Computed values

ordered Hf0.9Zr0.1 [P-6m2] by DFT (PBEsol) => a-axis lattice constant 3.167 Å, cell length c 25.07 Å
W2MoSi6 [C222], (001) surface, 19.9 Å film by rSCAN => workfunction 4.3 eV
InAl5N6 [Pm] by PET-MAD-S 1.6 (machine-learned potential) => volume per atom 11 A^3/atom
InN2Tl [P3m1], neutral Tl on the In site (site 2 of 2), 32-atom cell by B3LYP => calculated largest energy gap near the Fermi level 0.650 eV, calculated electronic gap between occupied and empty levels 0.650 eV
rhombohedral Sb2Te3 [R-3m], neutral Te self-interstitial, 35-atom cell, Sb-rich by PBE+D3(BJ) => formation energy 2.6 eV
CdMgO3Zn [P3m1], P incorporated on the O sublattice (next to 3 Cd and 3 Zn), 1 in 12 by DFT (PBE) (remark: doubtful: it includes the strain energy of another functional's geometry) => substitutional energy 4.5 eV
Hf3ZrO8 [P-42m], neutral Hf vacancy (site 1 of 2), 24-atom cell by DFT (PBEsol) => total spin magnetic moment of the cell 4 Bohr magnetons, largest local spin magnetic moment μ_spin 0.550 Bohr magnetons
B2FeNi [I-4m2], neutral O interstitial, 32-atom cell, from the pure elements by DFT (PBEsol) => formation energy 2.2 eV
BaPtSi3 [I4mm], (100) face, 4.4 Å film by DFT (r2SCAN) (remark: doubtful: it includes the strain energy of another functional's geometry) => surface formation energy 0.8 J/m²
thortveitite-type As2Cd2O7, (110) face, 16.7 Å film by PBE+D3 => VBM depth below vacuum 7.2 eV
MoAl5 [R-3c], neutral Al vacancy (next to 10 Al and 2 Mo), 48-atom cell by r2SCAN+rVV10 => density of states N(E) averaged over approximately E_F ± 0.4 eV 0.192 states/eV per atom
Ni2PdPtSi2 [P3m1], (11-20) face, 5.8 Å film by DFT-LDA => density of states N(E) averaged over approximately E_F ± 0.2 eV 0.528 states/eV per atom
Ba3TaTi2O9 [P-3m1], N substituting for O (next to 2 Ti), 1 in 18 by DFT (PBE) => a-axis lattice constant 5.746 Å, cell length c 7.052 Å, mean distance between the dopant and its 2 nearest neighbours 1.901 Å, lattice volume change on a per-atom basis 0.620 %
ordered CdSe0.5Te0.5 [P3m1], (11-20) face, 6.8 Å film by DFT (PBE) => surface formation energy 0.2 J/m²
L11 CuNi, (11-20) face, 6.2 Å film by PET-OMat-S (machine-learned potential) => surface formation energy 2.1 J/m²
ordered NbAs0.75P0.25 [Cm], (010) face, 5.1 Å film by DFT (PBEsol) => surface formation energy 2.7 J/m²
ILiO3 [P3], neutral F interstitial, 30-atom cell, from the pure elements by DFT-LDA (remark: doubtful: it includes the strain energy of another functional's geometry) => formation energy 0.0 eV
AlF4K [I-4m2], Sr incorporated on the K sublattice, 1 in 8 by DFT (PBE) => a-axis lattice constant 7.281 Å, cell length c 3.895 Å, mean distance between the dopant and its 8 nearest neighbours 2.639 Å, lattice volume change on a per-atom basis 2.522 %
GeSiO4 [C2221], (110) surface, 15.0 Å film by vdW-DF-cx => VBM depth below vacuum 8.2 eV
HfCoNiSi2 [C2/m] by DFT (r2SCAN) => a-axis lattice constant 10.33 Å, b-axis lattice constant 3.700 Å, cell length c 7.399 Å
In3Ga2P3As2 [Cm], neutral Ga vacancy (next to 3 As and 1 P), 30-atom cell, from the pure elements by DFT-LDA (remark: doubtful: it includes the strain energy of another functional's geometry) => formation energy 3.8 eV
ordered Hf0.5Ti0.5O2 [C2/m], (001) face, 13.1 Å film by DFT (r2SCAN) => VBM depth below vacuum 7.0 eV
Ga8S4Se3Te, ultrathin sheet by DFT (r2SCAN) => hole effective mass (harmonic mean over directions) 0.287 m_e
Ag2CO3 [P21/m], (001) surface, 9.8 Å film by HSE06@PBE => calculated lowest direct band-gap energy E_dir 2.616 eV
S2Se2SnZr [P3m1], Ga incorporated on the Sn sublattice, 1 in 4 by PBE+D3(BJ) => a-axis lattice constant 3.675 Å, cell length c 11.65 Å, mean distance between the dopant and its 6 nearest neighbours 2.509 Å, lattice volume change on a per-atom basis -3.592 %
O4SnV [Cmmm], (100) face, 6.5 Å film by DFT (PBEsol) => net spin moment 0.2 μB per atom
ordered CdS0.5Se0.5 [R3m], (11-20) face, 6.4 Å film by WC (remark: doubtful: it includes the strain energy of another functional's geometry) => surface formation energy 0.4 J/m²
NiRuSi4, film, in (101) orientation,, about 13 Å thick ({111} on the underlying cubic axes) by DFT-LDA => density of states N(E) averaged over approximately E_F ± 0.2 eV 0.341 states/eV per atom
NaLiNb2O6 [R3], neutral Na vacancy, 40-atom cell, from the pure elements by DFT (PBE) => formation energy 4.4 eV
Co2InZr2 [P4/mbm], (100) face, 10.6 Å film by DFT (PBEsol) => surface formation energy 1.9 J/m²
Sn3SiO8 [Cmmm], neutral O interstitial, 24-atom cell, from the pure elements by MS2 (remark: doubtful: it includes the strain energy of another functional's geometry) => formation energy 1.8 eV
AuBi3Ga2 [P6/mmm], (11-20) face, 5.4 Å film by PBE+D3(BJ) => workfunction 4.0 eV